Task: estimate the r2SCAN+rVV10 result for a surface Zn atom (bonded to 3 O, and to Cl of the adsorbate; level with the adsorbate-free surface's top heavy atom) beside intact adsorbed MoO2Cl2 on clean wurtzite ZnO(101̄0) (coverage 0.75 per nm²) (remark: partly dissociated, with a bond stretched by over 18%; at best metastable, as a reacted form is lower).
Answer: d_min(Zn–O) 1.90 Å, longest Zn–O bond length 2.15 Å and surface–adsorbate Zn–Cl bond length 2.25 Å